C diffusion along the Σ5 (310)[001] symmetric tilt grain boundary in bcc W / PBEsol (remark: the same calculation in r2SCAN missed its lab check) / E_m of interstitial C along [001]: 2.00 eV / E_m of interstitial C along [13̄0]: 2.00 eV